DFT results

LAK on r2SCAN geometries run on amorphous-phase InGaZnO4, Ga atom (bonded to 4 O and 1 H; to 4 O without the defect; 1.68 Å from the defect) at an O vacancy holding two H (charge 0; as two H on metals; the missing O was bonded to 2 Ga and 1 Zn; nearest metals Ga at 1.9 Å, Zn at 2.1 Å, Ga at 2.5 Å, Ga at 3.1 Å and Zn at 3.4 Å) (remark: such values missed their lab check; a learned potential made the glass) finished: quadrupole coupling C_Q of ⁷¹Ga = 15.2 MHz